How well do first-principles methods describe α-Rh2As?

### Lattice constant a
| source | value | notes |
|---|---|---|
| DFT (r2SCAN) | 5.695 Å | calculated |
| experiment | 5.674 Å | α, anti-CaF2 type (C1) |
| experiment | 5.678 Å | α, anti-CaF2 type (C1) |